Calculated properties

Ag5Si3 [C2/m] / PET-OMAD-S (machine-learned potential) / shear modulus (Hill average): 26.74 GPa / Young's modulus (Hill average): 73.78 GPa / Poisson's ratio (Hill average): 0.380 / longitudinal speed of sound in a polycrystal: 4.208 km/s / transverse speed of sound in a polycrystal: 1.854 km/s / elastic Debye temperature: 244.1 K
MgTe (magnesium telluride) [R3m] / r2SCAN meta-GGA / shear modulus (Hill average): 13.39 GPa / Young's modulus (Hill average): 35.88 GPa / elastic constant C11: 56.90 GPa / elastic constant C12: 30.30 GPa / elastic constant C13: 25.04 GPa